Calculated properties

At the r2SCAN+rVV10 level, an Au(111)/VRh3(110) junction shows a work of separation (WoS) of 3.40 J m⁻², a closest atomic contact across the interface of 2.63 Å and a Φ(Au) − Φ(VRh3) of 1.04 eV.

According to r2SCAN+rVV10, a CaIr2P2(0001)/K2PdCl6(111) junction has a work of separation (WoS) of 1.35 J m⁻², a closest atomic contact across the interface of 2.40 Å and an interface dipole of -1.55 eV.